compound & system & theory & remark & result \\
\hline
amorphous indium gallium zinc oxide with an atomic ratio of In:Ga:Zn = 2:1:1 & O atom (bonded to 2 In and 1 Ga; 3.73 Å from the defect) at an O vacancy (charge 0; the missing O was bonded to 2 In and 1 Ga; nearest metals Ga at 1.6 Å, In at 1.9 Å, In at 2.6 Å, Zn at 2.7 Å and Zn at 2.9 Å) & LAK on r²SCAN geometries & such values missed their lab check; a learned potential made the glass & ¹⁷O C_Q 5.49 MHz \\
low-density a-InGaZnO$_4$ (ρ = 5.24 g/cm³) & O atom (bonded to 1 In and 3 Zn; 3.55 Å from the defect) at an O vacancy (charge 0; the missing O was bonded to 2 In and 2 Zn; nearest metals In at 2.1 Å, In at 2.1 Å, Zn at 2.5 Å, Zn at 2.6 Å and Ga at 3.7 Å) & r2SCAN & such values missed their lab check; a learned potential made the glass; includes a lasting rearrangement of the glass; the sign means little, as η is near 1 & ¹⁷O C_Q -2.91 MHz; η (EFG) 0.94 \\
amorphous In-Zn oxide (In:Zn = 1:3) & O atom (bonded to 4 Zn; 3.18 Å from the defect) at an O vacancy holding one H (charge +1; as H on metal; the missing O was bonded to 1 In and 3 Zn; nearest metals Zn at 1.9 Å, Zn at 1.9 Å, Zn at 2.5 Å, In at 2.7 Å and In at 3.3 Å) & HSE06 on r²SCAN geometries & such values missed their lab check; a learned potential made the glass; the structure isn't a minimum in HSE06 & ¹⁷O C_Q 2.69 MHz \\
a-GaZnO (Ga:Zn = 1:2) & O atom (bonded to 1 Ga and 3 Zn; 3.65 Å from the defect) at an O vacancy holding one H (charge +1; as H on metal; the missing O was bonded to 4 Zn; nearest metals Zn at 1.8 Å, Zn at 2.0 Å, Zn at 2.5 Å, Zn at 3.0 Å and Ga at 3.0 Å) & HSE06 on r²SCAN geometries & such values missed their lab check; a learned potential made the glass & ¹⁷O C_Q -3.99 MHz \\
amorphous In-Ga oxide (In:Ga = 1:1) & O atom (bonded to 3 Ga; 2.64 Å from the defect) at interstitial H (charge +1; as a hydroxyl; nearest metals Ga at 2.5 Å, Ga at 2.7 Å, In at 2.7 Å, In at 2.7 Å and Ga at 2.8 Å) & LAK on r²SCAN geometries & such values missed their lab check; a learned potential made the glass & ¹⁷O C_Q 5.65 MHz \\
amorphous indium gallium zinc oxide with an atomic ratio of In:Ga:Zn = 4:2:3 & O atom (bonded to 2 In and 1 Ga; 2.85 Å from the defect) at an O vacancy holding one H (charge +1; as H on metal; the missing O was bonded to 3 In and 1 Zn; nearest metals In at 2.1 Å, In at 2.3 Å, Zn at 2.4 Å, In at 2.7 Å and Zn at 3.1 Å) & HSE06 on r²SCAN geometries & such values missed their lab check; a learned potential made the glass & ¹⁷O C_Q 4.49 MHz \\
amorphous indium gallium zinc oxide with an atomic ratio of In:Ga:Zn = 2:1:2 & O atom (bonded to 3 In; 3.06 Å from the defect) at an O vacancy (charge 0; the missing O was bonded to 3 In and 1 Ga; nearest metals Ga at 1.6 Å, In at 1.9 Å, In at 2.4 Å, In at 2.4 Å and Ga at 3.5 Å) & LAK on r²SCAN geometries & such values missed their lab check; a learned potential made the glass & ¹⁷O C_Q 5.05 MHz \\
amorphous indium gallium zinc oxide with an atomic ratio of In:Ga:Zn = 5:1:6 & O atom (bonded to 2 In and 2 Zn; 3.27 Å from the defect) at interstitial H (charge -1; as H on metal; nearest metals In at 1.9 Å, Zn at 1.9 Å, Zn at 3.0 Å, In at 3.1 Å and In at 3.3 Å) & r2SCAN & such values missed their lab check; a learned potential made the glass; usually not the lowest form at this charge & ¹⁷O C_Q 2.50 MHz; η (EFG) 0.40 \\
amorphous indium gallium zinc oxide with an atomic ratio of In:Ga:Zn = 1:3:2 & O atom (bonded to 3 In and 1 Zn at 1.92 to 2.25 Å), no defects, quench #5 & LAK on r²SCAN geometries & such values missed their lab check; a learned potential made the glass & ¹⁷O C_Q 1.12 MHz \\
Ga$_2$O$_3$ in the amorphous phase & O atom (bonded to 3 Ga at 1.85 to 2.00 Å) (the lower in coupling of 2 such), no defects, quench #3 & LAK on r²SCAN geometries & such values missed their lab check; a learned potential made the glass & ¹⁷O C_Q 5.23 MHz \\
amorphous In-Ga-Zn oxide (In:Ga:Zn = 3:1:2) & O atom (bonded to 1 In, 1 Ga and 2 Zn; 2.41 Å from the defect) at interstitial H (charge -1; as H on metal; nearest metals Ga at 1.7 Å, In at 1.9 Å, Zn at 2.2 Å, Ga at 3.0 Å and In at 3.4 Å) & LAK on r²SCAN geometries & such values missed their lab check; a learned potential made the glass; the structure isn't a minimum in HSE06; usually not the lowest form at this charge; the sign means little, as η is near 1 & ¹⁷O C_Q 2.19 MHz \\
amorphous indium gallium zinc oxide with an atomic ratio of In:Ga:Zn = 3:1:1 & O atom (bonded to 2 In and 2 Ga; 2.77 Å from the defect) at interstitial H (charge -1; as H on metal; nearest metals Zn at 1.7 Å, In at 1.9 Å, In at 3.0 Å, In at 3.3 Å and Ga at 3.4 Å) & r2SCAN & such values missed their lab check; a learned potential made the glass; usually not the lowest form at this charge & ¹⁷O C_Q 3.27 MHz; η (EFG) 0.69 \\
a-InZnO (In:Zn = 2:1) & O atom (bonded to 3 In and 1 Zn; 2.94 Å from the defect) at an O vacancy (charge 0; the missing O was bonded to 3 In; nearest metals In at 1.6 Å, In at 2.0 Å, In at 2.3 Å, In at 3.6 Å and In at 3.6 Å) & HSE06 on r²SCAN geometries & such values missed their lab check; a learned potential made the glass; it may ionize in a larger cell & ¹⁷O C_Q -2.82 MHz \\
a-InZnO (In:Zn = 5:1) & O atom (bonded to 3 In and 1 Zn; 2.79 Å from the defect) at an O vacancy (charge +2; the missing O was bonded to 3 In and 1 Zn; nearest metals Zn at 2.5 Å, In at 2.6 Å, In at 2.7 Å, In at 2.7 Å and In at 3.0 Å) & r2SCAN & such values missed their lab check; a learned potential made the glass; the sign means little, as η is near 1 & ¹⁷O C_Q -1.13 MHz; η (EFG) 0.94 \\
In$_2$O$_3$ in the amorphous phase & O atom (bonded to 4 In; 3.33 Å from the defect) at an O vacancy holding one H (charge +1; as H on metal; the missing O was bonded to 3 In; nearest metals In at 1.9 Å, In at 2.3 Å, In at 2.4 Å, In at 3.4 Å and In at 4.0 Å) & r2SCAN & such values missed their lab check; a learned potential made the glass & ¹⁷O C_Q 4.62 MHz; η (EFG) 0.41 \\
amorphous indium gallium zinc oxide with an atomic ratio of In:Ga:Zn = 10:1:1 & O atom (bonded to 3 In and 1 Zn at 2.10 to 2.20 Å), no defects, quench #1 & HSE06 on r²SCAN geometries & such values missed their lab check; a learned potential made the glass & ¹⁷O C_Q -2.07 MHz \\
amorphous In-Ga-Zn oxide (In:Ga:Zn = 1:4:1) & O atom (of a hydroxyl; neighbours Ga at 1.86 Å (which has 4 O), Zn at 1.99 Å (4 O); H at 0.984 Å; 0.98 Å from the defect) at interstitial H (charge -1; as a hydroxyl; nearest metals Ga at 2.4 Å, Zn at 2.5 Å, Zn at 2.5 Å, Ga at 2.8 Å and In at 3.0 Å) & HSE06 on r²SCAN geometries & such values missed their lab check; a learned potential made the glass; it may ionize in a larger cell; metals trap two of the electrons, and in HSE06 such forms are almost never as stable as charge +1 & ¹⁷O C_Q 6.84 MHz; η (EFG) 0.63 \\
amorphous In-Ga-Zn oxide (In:Ga:Zn = 1:1:4) & O atom (bonded to 4 Zn; 3.61 Å from the defect) (the higher in coupling of 2 such) at interstitial H (charge +1; as a hydroxyl; nearest metals Zn at 2.3 Å, Zn at 2.4 Å, Zn at 2.4 Å, Zn at 2.6 Å and Zn at 2.7 Å) & LAK on r²SCAN geometries & such values missed their lab check; a learned potential made the glass; includes a lasting rearrangement of the glass & ¹⁷O C_Q 2.03 MHz \\
amorphous In-Ga-Zn oxide (In:Ga:Zn = 1:1:2) & O atom (bonded to 2 In and 1 Zn; 3.47 Å from the defect) at interstitial H (charge -1; as H on metal; nearest metals Zn at 1.5 Å, In at 2.0 Å, In at 3.3 Å, Zn at 3.6 Å and In at 3.7 Å) & r2SCAN & such values missed their lab check; a learned potential made the glass; usually not the lowest form at this charge; includes a lasting rearrangement of the glass & ¹⁷O C_Q 4.01 MHz; η (EFG) 0.33 \\